## HfZrSi2O8 (I-4m2), neutral Si vacancy (site 2 of 2), 48-atom cell
DFT (r2SCAN) results
net spin magnetization integrated over the cell: 4 Bohr magnetons
largest local magnetic moment (spin contribution): 0.823 Bohr magnetons

## SrAl2Si2 (P-3m1, trigonal)
PBE+D4 results
electronic density of states near the Fermi level (within about 0.2 eV): 0.136 states/eV per atom

## Li3Ga2 (R-3m, rhombohedral), Sn dopant on a Ga site, site fraction 1/14
DFT (PBEsol) results
substitution energy E_sub: -0.15 eV

## TiO2 (P3_121, trigonal), P dopant on an O site, site fraction 1/18
DFT (r2SCAN) results
net spin magnetization integrated over the cell: 1 Bohr magnetons
largest local magnetic moment (spin contribution): 0.409 Bohr magnetons